Computed values

RuAl (CsCl prototype), Σ5 (310)[001] symmetric tilt GB, Sn on Al site, solute coverage of one atom per 0.84 nm²
functional: r2SCAN meta-GGA
remark: not checked against measurements
segregation energy at the most stable site, relative to a substitutional site in bulk RuAl (negative = favorable segregation): -0.05 eV

chlorine on Ru sites in the RuAl(110) / Si-terminated 3C-SiC(111) coincidence interface, area per solute 1.64 nm², supercell with 13:20 surface cells, rotation angle 16.1°, in-plane strains in SiC of 0.8% and -1.3%
functional: RPBE
remark: not checked against measurements; an idealized interface, with no sites tried inside the SiC
segregation energy at the most stable site, relative to a substitutional site in bulk RuAl (negative = favorable segregation): -1.76 eV

Co in place of Al at the RuAl(110) / TiN(111) (Ti-terminated) coincidence interface, substituting on the most open Al site, one solute atom per 1.64 nm², matched at 13:21 surface cells, rotated by 11.3°, TiN strained by 1.7% and -1.2%
functional: r2SCAN meta-GGA
remark: not checked against measurements; an idealized interface, with no sites tried inside the TiN
solute binding energy relative to a substitutional site in bulk RuAl, negative if bound: -0.13 eV

Cu substituting for Ru at the metastable form of the coincidence interface of RuAl(110) with O-terminated α-quartz SiO2(0001), area per solute 1.26 nm², supercell with 10:6 surface cells, rotation angle 0°, in-plane strains in SiO$_2$ of 1.1% and -1%
functional: r2SCAN meta-GGA
remark: not checked against measurements; an idealized interface, with no sites tried inside the SiO2; the partner has distorted; the clean interface may be only metastable; the host has moments that may be an artifact; the interface was relaxed in a higher electronic state; the solute relaxes over 1 Å off that site
segregation energy at the most stable site, relative to a substitutional site in bulk RuAl (negative = favorable segregation): -1.18 eV